K3La2PaSe6 (space group C2/m) | HSE06 | calculated band gap 0.00 eV
hexagonal TiMnGe (titanium manganese germanide) (space group P-62m) | r²SCAN | calculated band gap 0.00 eV
tetragonal K2BaCeF8 (potassium barium cerium fluoride) (space group I-4m2) | HSE06 | calculated band gap 4.79 eV
CsRb2PbBr5 (space group Immm) | HSE06 | calculated band gap 3.39 eV